DFT results

PBEsol predicts that sphalerite (ZnS) (+1% equibiaxial strain in (111), other strain components zero) has an E_strain of 1.434 meV atom⁻¹ and a ⟨σ∥⟩ (tension positive) of 1.823 GPa. non-SCC DFTB (tight binding) gives SiO2 (Ibam, #72) (uniaxial [100] strain of -3.6%, laterally clamped) an E_strain of 2.600 meV atom⁻¹ and a uniaxial stress (tension positive) of -1.804 GPa. SG4 predicts that LaCd (Cmcm, #63) has a formation energy from the elements of -0.27 eV atom⁻¹. PET-OMat-S (machine-learned potential) predicts that Sc3ZrCu2 (P4/mmm, #123) has a mean atomic volume of 19.3 A^3/atom.